Compound; Space group; Theory; Calculated band-gap energy [eV]
KBeF3; P212121; HSE06; 9.4
CdWCl6; No. 187; HSE06; 1.8
normal spinel Mg2TiO4; -; an optimally tuned hybrid; 7.4
Li2BC5; No. 63; PBE; 0.0
Cr4CoAs4; I4/m; PBEsol; 0.0
Pa2AsSe; R-3m; r2SCAN; 0.0
Rb2LiAlF6; No. 164; r²SCAN0; 11.3
FrCs2AgAt4; No. 121; r2SCAN; 2.8
Cs2MgHgF6; P-3m1; HSE06; 5.2
OsP; Pnma; r²SCAN+rVV10; 0.0
NaZnPSe4; No. 82; HSE06; 3.0
BiFeO3; Pbam; PBE+U; 2.0
CsPbH3; Pm-3m; HSE06 with spin-orbit coupling; 0.2
U3AsN4; No. 166; r2SCAN; 0.0
RbKTe; P63/mmc; HSE06; 2.3
LuCu2BS4; I-42m; HSE06; 0.9